r2SCAN+rVV10 run on Rb3 S4 Te2 Y3 (P3̄m1, No. 164) finished: magnetic moment = 0.00 μB/atom
r2SCAN run on N3 Pa2 V1 (Immm, No. 71) finished: enthalpy of formation = -1.64 eV atom⁻¹
r2SCAN run on V2O2N (C2/m) finished: site magnetic moment (max.) = 1.57 Bohr magnetons, saturation magnetisation μ_0M_s = 0.65 T, unsigned degree of spin polarisation at EF = 100 %, energetic preference for ferromagnetism over the lowest-lying alternative ordering = 10 meV per magnetic atom
r2SCAN+U run on Li6 Mn3 O16 Sn5 (Pc, No. 7) finished: cell volume per atom = 11.5 Å³/atom
r2SCAN+U+rVV10 run on PbMnI4 (P2/m) finished: cell volume per atom = 38.2 Å³/atom
r2SCAN run on B2 Li1 Ni3 (P6₂22, No. 180) finished: mass density = 5.97 g cm⁻³, atomisation energy per atom = 5.00 eV atom⁻¹, density of states at the Fermi level = 0.23 per eV per atom
r2SCAN run on Ba3Au (P3112) finished: mass density = 4.64 g cm⁻³, energy relative to competing phases = 6 meV atom⁻¹, atomisation energy per atom = 2.81 eV atom⁻¹, density of states at the Fermi level = 0.73 per eV per atom
HSE06 run on Cl3 P1 (Pnma, No. 62) finished: calculated Eg (direct) = 5.02 eV
G₀W₀@r2SCAN run on K2O2 (Immm) finished: calculated difference between the direct and fundamental G0W0 band gaps without excitonic effects = 0.19 eV
PBE run on F6 Ni1 Pt1 (R3̄, No. 148) finished: magnetic moment = 0.25 μB/atom [experiment: saturation moment per atom 0.136 μB (LiSbF6 type, 4.2 K, magnetization vs 1/H)]
r2SCAN+U run on Co7O8 (I-4m2) finished: site magnetic moment (max.) = 2.70 Bohr magnetons, saturation magnetisation μ_0M_s = 0.00 T, energetic preference for ferromagnetism over the lowest-lying alternative ordering = -114.8 meV per magnetic atom
r2SCAN, by a search for non-collinear orders run on Mg2 O3 V1 (Imm2, No. 44) finished: total magnetization from a noncollinear calculation = 0.15 μB per formula unit
r2SCAN run on Cs1 Mn1 S2 (P1̄, No. 2) finished: calculated bandgap = 0.42 eV
r2SCAN run on Co2 H6 Li1 Ta1 (Fm3̄m, No. 225) finished: cell volume per atom = 6.7 Å³/atom
r2SCAN+rVV10 run on Cr1 Na1 S2 (P3̄m1, No. 164) finished: magnetic moment = 0.00 μB/atom
PBE run on Co3 Ga2 Rh1 V2 (P4̄m2, No. 115) finished: magnetic moment = 0.50 μB/atom